At the PBEsol level, dititanium nitride (#164) shows a basal-plane ρλ of 8.178 10⁻¹⁶ Ω m² and a c-axis resistivity scaling figure of merit (ρ0λ) of 6.892 10⁻¹⁶ Ω m².
According to PBEsol, 9R Li (R-3m) has a basal-plane ρλ of 9.502 10⁻¹⁶ Ω m², a c-axis resistivity scaling figure of merit (ρ0λ) of 9.836 10⁻¹⁶ Ω m² and an energy relative to bcc of -1.66 meV atom⁻¹.
According to PBE, TaC2 (#191) (at the lattice parameters of TaB2) has a basal-plane ρλ of 4.245 10⁻¹⁶ Ω m² and a c-axis resistivity scaling figure of merit (ρ0λ) of 4.870 10⁻¹⁶ Ω m².
At the PBE level, epsilon-titanium dihydride (#139) shows a basal-plane ρλ of 15.63 10⁻¹⁶ Ω m² and a c-axis resistivity scaling figure of merit (ρ0λ) of 13.90 10⁻¹⁶ Ω m².
According to PBEsol, TiCuAl2 (#123) has a basal-plane ρλ of 15.71 10⁻¹⁶ Ω m² and a c-axis resistivity scaling figure of merit (ρ0λ) of 9.868 10⁻¹⁶ Ω m².
According to PBE, TaNbC2 (P4/mmm) has a basal-plane ρλ of 7.317 10⁻¹⁶ Ω m² and a c-axis resistivity scaling figure of merit (ρ0λ) of 7.189 10⁻¹⁶ Ω m².
According to PBE, AuLi (#194) has a basal-plane ρλ of 30.48 10⁻¹⁶ Ω m² and a c-axis resistivity scaling figure of merit (ρ0λ) of 8.027 10⁻¹⁶ Ω m².
According to PBEsol, WNbC (R3m) has a basal-plane ρλ of 7.989 10⁻¹⁶ Ω m² and a c-axis resistivity scaling figure of merit (ρ0λ) of 8.263 10⁻¹⁶ Ω m².